Zr3Co2Cu [P4/mmm, no. 123] was studied in TM (remark: doubtful: it includes the strain energy of another functional's geometry), where its E_f equals -0.20 eV atom⁻¹.
TiFePb [P6_3/mmc, no. 194] was studied in PBEsol (remark: not the ground state), where its E_f equals 0.12 eV atom⁻¹.
Within MACE-MPA-0 (machine-learned potential), Rh3Li2 [R-3m, no. 166] is found to have an E_f of -0.01 eV atom⁻¹.
Within PET-OMat-S (machine-learned potential), Ta3Mo2CN4 [P3m1, no. 156] is found to have an E_f of -0.80 eV atom⁻¹.
Within PBEsol, Hf3GeO8 [I-42m, no. 121] is found to have an E_f of -3.11 eV atom⁻¹.
Within PBEsol, WMn4Al [F-43m] is found to have an E_f of -0.15 eV atom⁻¹.
CsTiI3 [P6_3/mmc, no. 194] was studied in MS-PBEl (remark: doubtful: it includes the strain energy of another functional's geometry), where its E_f equals -1.11 eV atom⁻¹.
Au2InGa4 [C2/m] was studied in PET-MAD-S 1.6 (machine-learned potential), where its E_f equals -0.04 eV atom⁻¹.
Within LDA, Pb2NbIrO6 [Fm-3m, no. 225] is found to have an E_f of -1.86 eV atom⁻¹.
Within r2SCAN, TiNbBi [P4/nmm, no. 129] is found to have an E_f of -0.05 eV atom⁻¹.
Within rVV10, NbHfSTe3 [P3m1, no. 156] is found to have an E_f of -0.69 eV atom⁻¹.
Cd2PbSiAs4 [I-42m] was studied in r2SCAN+rVV10 (remark: doubtful: it includes the strain energy of another functional's geometry), where its E_f equals -0.07 eV atom⁻¹.